Calculations on the elementary step SiHCl3* → SiHCl2* + Cl* on the Si termination of NbSi2(10-12) at 5.2 nm⁻² I precoverage (1.53 nm² cell) with r²SCAN+rVV10//rev-vdW-DF2 (remark: the same calculation in rev-vdW-DF2 missed its lab check on clean surfaces' barriers) yield an Ea of the reverse step, with the products adsorbed apart as the reference of 2.19 eV and an apparent activation energy relative to the gas-phase reactant of 1.16 eV.
Calculations on the band of the O-H stretch of hydrogen-bonded OH bonded to two Hf (the highest in wavenumber of 3 such; one mode per cell) at the reacting site after the step O-H* + TaCl5 → O-TaCl4* + HCl on hydroxylated monoclinic HfO2(-111), with 2.3 terminal OH and 2.3 bridging OH per nm² (1.3 nm² cell) with DFT-PBEsol (remark: not checked against measurements; the product may have lower forms; rough, from few k-points) yield a per-cell infrared absorption intensity summed over x and y in the surface plane of 1700 km/mol.
With HSE06-D3(BJ)//r²SCAN+rVV10, we obtain for the reaction O-AlMeCl* + H2O + H2O → O-AlCl(OH)* + CH4 + H2O (co-reactant's ligand exchange; following O-H* + AlMe2Cl → O-AlMeCl* + CH4; the grafted Al is bonded to one O and one OH of the surface) on α-cristobalite SiO2(101) with 4.9 single silanols per nm² (1.63 nm² cell) (remark: r2SCAN+rVV10 missed its lab check on barriers; the path ends above the lowest product, and the step's own rise may be far lower) an overall activation energy, largest rise from any state to a later one, with desorption included of 1.71 eV.
With binary-encounter-Bethe (BEB) theory on G0W0 levels//ωB97X-D3(BJ), we obtain for gaseous W(C6H6)(CO)2 (name: (benzene)dicarbonyltungsten) (remark: not checked against measurements) a total ionisation cross section σ_ion for 50 eV electrons of 26.6 Å², a total ionisation cross section σ_ion for 70 eV electrons of 27.9 Å², a total ionisation cross section σ_ion for 100 eV electrons of 27.1 Å², a total ionisation cross section σ_ion for 200 eV electrons of 21.6 Å², a total ionisation cross section σ_ion for 500 eV electrons of 12.7 Å² and a total ionisation cross section σ_ion for 1000 eV electrons of 7.72 Å².
With r²SCAN+rVV10, we obtain for the etch reaction MnCl2(s) + 2 CH3CN(g) → MnCl2(CH3CN)2(g) of bulk MnCl2 (R-3m) an energy of the overall reaction per atom removed of 0.67 eV.
Calculations on the band of the umbrella of GeH3 bonded to Si (mixed with the umbrella of GeH3 bonded to Ge; one mode per cell) at the reacting site after the step Ge2H6(g) → GeH3* + GeH3* (at the two atoms of one dimer (bare Si and bare Ge)) on otherwise H-covered Si(001)-2×1 (2.4 nm² cell) with r²SCAN+rVV10 (remark: not checked against measurements; the product may have lower forms) yield an IIR per cell (E ⊥ surface) of 160 km/mol.
Calculations on the reaction 1/2 F2(g) → F(surface) on GaN(10-10) slab, initially bare, with F surface coverage of 8.1 atoms per square nanometre (0.99 nm² cell) with r²SCAN+rVV10 (remark: not checked against measurements; a rebuilt layer, which a real surface needn't reach) yield an avg. reaction energy, zero to current coverage of -3.59 eV and an average reaction energy from 6.1 per nm² to this coverage of -4.19 eV.
Calculations on antipolar orthorhombic Pbca ZrO2 with an uncompensated oxygen-vacancy concentration of 3.12% of O sites (clamped to the polar phase's (111) plane at 0% biaxial strain, in its own lowest orientation, Zr32O62 cell) with HSE06 on r²SCAN+rVV10 geometries (remark: not checked against measurements) yield a calculated bandgap (counting any defect levels) of 1.9 eV.
With r²SCAN ΔSCF on r²SCAN+rVV10 geometries, we obtain for a C atom (in C2H6Al; bonded to 3 H and Al; one of 2 alike) of the adsorbed product of the step O-H* + AlMe3 → O-AlMe2* + CH4 on (0001) face of hexagonal-phase La2O3 after hydroxylation, with OH at an areal density of 10.0 nm⁻² (coverage 0.83 per nm²) (remark: not checked against measurements; one of several forms of this termination; the surface is metastable, as it has a lower form; the product may have lower forms; a little less sure, as it converged slowly) a C 1s core-level shift (CLS) referenced to C coordinated by 3 H and Al in the free AlMe3 molecule of -2.21 eV and a C 1s core-level shift, final-state (screening) term, referenced to C bound to 3 H and Al in gaseous Al(CH3)3 of -1.02 eV.
With r²SCAN+rVV10 on r²SCAN geometries, we obtain for cleavage along the (10-10) plane of ZnS (P63mc) (wurtzite structure, cut between atomic planes 2.20 Å apart, with Zn and S outermost on both sides) (remark: not checked against measurements) an ideal work of separation to form two surfaces relaxed with (1×1) periodicity of 1.271 J/m^2, an ideal work of separation W_sep to create two unrelaxed surfaces of 2.04 J/m^2 and a critical stress σc for rigid cleavage, estimated at the r²SCAN peak-stress opening of 13.8 GPa.
With DFT-r2SCAN, we obtain for a Ga atom (bonded to 4 O; 3.22 Å from the defect) at an O vacancy holding two H (charge 0; as two H on metals; the missing O was bonded to 3 Ga; nearest metals Ga at 1.8 Å, Ga at 2.1 Å, Ga at 2.2 Å, Zn at 3.4 Å and Ga at 3.5 Å) in amorphous Ga-Zn-O with Ga:Zn = 2:1 (remark: such values missed their lab check; a learned potential made the glass) a ⁷¹Ga quadrupolar coupling constant C_Q of -12.4 MHz and a ηQ of 0.26.
Calculations on an Al–F defect pair (Al_Ge–F_O) in α-quartz GeO2 (charge -1, spin 1/2, about C1 symmetry, nucleus: O with 2 Ge at 1.73 to 1.76 Å, 3.29 Å from the atom with the most spin) with DFT-HSE06 (remark: this charge is never the stable one) yield a smallest-magnitude principal value of the ¹⁷O hyperfine tensor of -11.5 MHz, a ¹⁷O A-tensor eigenvalue of intermediate magnitude of -11.6 MHz, a largest-magnitude principal value of the ¹⁷O hyperfine tensor of -14.0 MHz and a core-polarisation term of the isotropic ¹⁷O HFCC of 0.24 MHz.